First-principles data

Q: What does HSE06 give for the zinc interstitial in wurtzite BeO (remark: a lower state may be missing; the guest may have taken a host atom's site; this method missed its lab check on levels)?
A: The ZPL position for hole capture by a center of charge +1 is 5.65 eV, the reorganization energy for hole capture by the q = +1 defect is 1.75 eV, the emission maximum assuming radiative hole capture by a center of charge +1 is 3.90 eV and the full width at half maximum of the emission band at 300 K for hole capture at charge +1 is 0.98 eV.

Task: estimate the transition-state theory on rev-vdW-DF2//r2SCAN+rVV10 result for butanethiol adsorbed on aminated monoclinic HfO₂(001) with 3.8 × 10¹⁴ cm⁻² bridging NH₂ and 3.8 × 10¹⁴ cm⁻² bridging OH (supercell area 1.06 nm², p_gas = 10 Pa) (remark: not checked against measurements; the slab has a lower form).
Answer: log10 of the equilibrium fractional coverage by the intact molecule at 250 °C, ignoring reactions -7.8

Q: What does r2SCAN give for F interstitial in amorphous In-Ga-Zn-O (In:Ga:Zn = 1:3:2) (charge: -1, species: fluoride, F neighbors: Ga 1.93 Å, Zn 2.34 Å) (remark: a learned potential made the glass)?
A: The ω_max of the defect (harmonic, host fixed) is 382 1/cm and the Bader charge of that F is -0.81 e.

Q: What does DD-PBE0 on r2SCAN geometries give for one Ir interstitial in FSG (SiOF) with 7% F (for q = 0, averaged over cells with only the lowest-energy site of each counted) (remark: not checked against measurements; the glass is a bond-switching model)?
A: The solution energy (atomic Ir reference) is -0.97 eV.

Q: What does r2SCAN-D4//ωB97X-D3(BJ) give for the gas-phase dissociative electron attachment e⁻ + RhCp(NMe3) → Rh(NMe3) + Cp⁻ (remark: not checked against measurements)?
A: The 0 K thermochemical limit for the reaction is 1.86 eV.

Q: What does ωB97M(2)//PBE0-D3(BJ) give for the gas-phase reaction InCl2(O2CH) → InHCl2 + CO2 (remark: not checked against measurements)?
A: The enthalpy of activation at 298 K (one step) is 163.8 kJ/mol.

Task: estimate the transition-state theory on HSE06-D3(BJ)//r2SCAN+rVV10 result for the reaction GeH4(g) → GeH3* + H* (dissociative adsorption) at the two atoms of one dimer (bare Si and bare Si) on clean Si₀.₅Ge₀.₅(001)-(2×1) surface (2.46 nm² simulation cell) (remark: r2SCAN+rVV10 missed its lab check on barriers; one random arrangement of the alloy).
Answer: decadic logarithm of the rate per available site in 1/s, from the gas phase over the barrier, at 1 Torr and 400 °C 3.3, decadic logarithm of the rate per available site in 1/s, from the gas phase over the barrier, at 1 Torr and 600 °C 3.3, decadic logarithm of the rate per available site in 1/s, from the gas phase over the barrier, at 1 Torr and 800 °C 3.3, decadic logarithm of the rate per available site in 1/s, from the gas phase over the barrier, at 1 Torr and 1000 °C 3.3, log₁₀ of the first-order rate constant for reaction from the adsorbed state, in s⁻¹, at 400 °C 9.7 and log₁₀ of the first-order rate constant for reaction from the adsorbed state, in s⁻¹, at 600 °C 10.3

Task: estimate the PBEsol result for Pbcn-phase Hf₀.₅Zr₀.₅O₂ with In and Ta substituting 12.5% and 12.5% of the cations, respectively (zero pressure, one Hf₁₂Zr₁₂In₄Ta₄O₆₄ SQS) (remark: not checked against measurements).
Answer: smallest pseudocubic lattice constant 4.914 angstrom, bpc (apc ≤ bpc ≤ cpc) 5.202 angstrom and longest pseudocubic lattice parameter 5.722 angstrom

Task: estimate the RPBE result for tin substituting for cobalt in CaF2-type CoSi₂ (remark: not checked against measurements).
Answer: triply degenerate eigenvalue of the elastic dipole tensor (> 0 for dilatation of the crystal) 22.7 eV

Q: What does optB88-vdW//rev-vdW-DF2 give for Al(C₂H₅)I adsorbate on Al₃Ti(110), Al-terminated (remark: the same calculation in rev-vdW-DF2 missed its lab check)?
A: The formation energy (reference phases: Al(s), CH₄(g), HI(g), H₂(g)) is -1.13 eV.

Task: estimate the HSE06 result for the scandium interstitial in diamond cubic Si (charge 0, spin 3/2, about Td symmetry, nucleus: Si with 4 Si at 2.32 to 2.35 Å, 4.82 Å from the atom with the most spin, mean of 4 alike) (remark: the ground state is unsure; sensitive to the k-mesh; the isotropic part lacks core polarization).
Answer: A_iso(²⁹Si) -6.75 MHz and anisotropic HF interaction constant b for ²⁹Si (defined by A∥ = a + 2b) 0.21 MHz

Q: What does RPBE//rev-vdW-DF2 give for the reaction Co(PF3)2* → Co(PF3)* + PF3* on Co(0001) (remark: this method puts whole depositions too far uphill; a bond is so stretched that an adsorbate may be little more than its pieces; a ligand is bound by another atom than usual)?
A: The ΔrE for separately adsorbed species is -0.32 eV.

Q: What does PBEsol give for polar orthorhombic (Pca21) HfO2 with Zr on 50% of the cation sites (stress-free, one quasi-random Hf16Zr16O64 cell, lowest unconstrained path found for polarization reversal in 32 formula units) (remark: not checked against measurements)?
A: The energy barrier for polarization reversal is 56.3 meV per formula unit.

Q: What does transition-state theory on optB88-vdW//r2SCAN+rVV10 give for MoCl5 adsorbed on a full inhibitor layer of dichlorodimethylsilane (bound by SiMe2Cl2 + H* → SiC2H6Cl* + HCl; 3.6 per nm²) on a-Al₂O₃ with an OH site density of 7.2 sites/nm² (1.11 nm² periodic slab model) (remark: not checked against measurements; one patch of a glass that a learned potential made; the slab has a lower form; with estimated vibrations)?
A: The log10 of the rate coefficient for molecular desorption in s⁻¹ at 250 °C is 11.5 and the log10 of the rate coefficient for molecular desorption in s⁻¹ at 400 °C is 12.7.

Q: What does transition-state theory on r2SCAN+rVV10 give for MoCl5 adsorbed on a full inhibitor layer of p-toluidine (bound by toluidine → C7H8N* + ½ H2; 2.0 per nm²), less one molecule per cell, on bare W(110) surface (supercell area 1.48 nm², p_gas = 10 Pa) (remark: not checked against measurements; with estimated vibrations)?
A: The log10 of the equilibrium fractional coverage by the intact molecule at 400 °C, ignoring reactions is 0.0.

Task: estimate the ωB97M-V//ωB97X-D3(BJ) result for the gas-phase dissociative ionization e⁻ + SiMe2Cl2 → SiMe2Cl + Cl⁺ + 2 e⁻ (remark: not checked against measurements).
Answer: 0 K thermochemical limit for the reaction 18.01 eV

Q: What does rev-vdW-DF2 give for AlClI₂ on Al/Ir-terminated IrAl(110)?
A: The ΔE_ZPE,ads is 0.01 eV, the net adsorbate charge (Bader partitioning of the electron density) is 0.41 e, the ΔΦ (after minus before adsorption) at one adsorbate per 1.02 nm² is 0.12 eV and the highest-frequency harmonic mode of the adsorbate is 527 1/cm.

Q: What does PBEsol ΔSCF on r2SCAN+rVV10 geometries give for a surface Ir atom (bonded to 9 Ir, and to Cl of the adsorbate; 1.2 Å below the adsorbate-free surface's top heavy atom; one of 2 alike) beside reacted SiHCl3 (split into Cl2Si (on Ir and O), H (on O) and Cl (on Ir)) on Ir(111), with a quarter layer of O in fcc hollows (2×2) (coverage 0.98 per nm²) (remark: its lab check passed, but had no case like this; other products may be lower)?
A: The EB(Ir 4f7/2) (EF = 0, calibrated to one experimental line) is 60.53 eV and the binding energy offset of the iridium 4f7/2 photoemission peak from the substrate's own peak is -0.28 eV.

Task: estimate the r2SCAN result for O2 Si1 (P3₁21, #152) (α-quartz phase, (112̄0) biaxial tension with equal in-plane strains, zero out-of-plane normal stress).
Answer: M_biaxial (small-strain limit) 105 GPa

Q: What does PW6B95-D3(BJ)//ωB97X-D3(BJ) give for the product complex of the gas-phase abstraction TiCl3 + H → TiCl2 + HCl (triplet) (remark: not checked against measurements)?
A: The 298 K enthalpy referenced to the isolated reactants is -45.4 kJ/mol.

Task: estimate the DD-r2SCAN result for mercury substituting for gallium in monoclinic Ga₂O₃ (6-fold O-coordinated Ga site, mean distance 2.00 Å, total magnetic moment 2 μB for q = +1 and 1 μB for q = 0) (remark: the host also self-traps holes; such values missed their lab check).
Answer: full width at half maximum of the emission band at 0 K for hole capture at charge 0 0.47 eV

Task: estimate the r2SCAN+rVV10//rev-vdW-DF2 result for the conversion of adsorbed NH₂ and adsorbed oxygen into adsorbed NH and adsorbed OH on Ru(101̄1) (remark: not checked against measurements).
Answer: ΔrE for separately adsorbed species -0.13 eV

Task: estimate the rev-vdW-DF2 result for adsorbed CCHC on Rh(111) with preadsorbed CN at 2.0 per nm² (periodic surface cell of 1.01 square nanometres) (remark: this method missed its lab check on clean surfaces).
Answer: formation energy referenced to gas-phase CH₄ and H₂ 3.95 eV and ΔE_ads relative to the clean surface (positive = weaker adsorption) 0.09 eV

Task: estimate the ωB97X-D3(BJ) result for the gas-phase ligand exchange Cu(acac)2 + SiH2Cl2 → CuH(acac) + SiHCl2OC(CH3)(CHC(CH3)(O)) (acac: acetylacetonate).
Answer: 298 K reaction entropy at 1 bar 17.5 J/(mol K) and zero-point energy correction to the reaction enthalpy -0.9 kJ/mol